Calculated properties

crystal  system  functional  surface deformation energy [eV]  E_def(adsorbate) [eV]  adsorbate-slab interaction energy, excluding deformation energies [eV]  nonlocal dispersion component of E_ads [eV]
SiMe4 adsorbed on α-cristobalite SiO2(101) with 4.9 single silanols per nm²  0.61 intact molecules per nm²  r2SCAN+rVV10  0.05  0.01  -0.49  -0.26